Within LAK ΔSCF on r2SCAN geometries, an In atom (with a share of the trapped electrons; neighbours O at 2.20, 2.25, 2.26 and 2.35 Å; nearest metal Zn at 2.76 Å; 1.75 Å from the defect) at an O vacancy (charge 0; the missing O was bonded to 1 In, 1 Ga and 1 Zn; nearest metals In at 1.8 Å, Zn at 1.9 Å, Ga at 2.3 Å, In at 2.9 Å and In at 3.5 Å) in InGaZnO4 in the amorphous phase (remark: not checked against measurements; a learned potential made the glass) is found to have an In 3d core-level binding energy shift relative to the In average in the defect-free film of -0.11 eV.